First-principles data

| compound | space group | theory | remark | formation energy from the elements [eV per atom] |
|---|---|---|---|---|
| BaSrCa2Zn2N4 | Amm2 | LDA | - | -1.00 |
| rhombohedral Rh3Sn4 | R-3m | SOGGA | doubtful: it includes the strain energy of another functional's geometry | -0.43 |
| tetragonal Cs2HfBr5I | I4mm | HSE06 | - | -1.83 |
| monoclinic ordered GaP0.2As0.4Sb0.4 | Cm | PBEsol | - | -0.22 |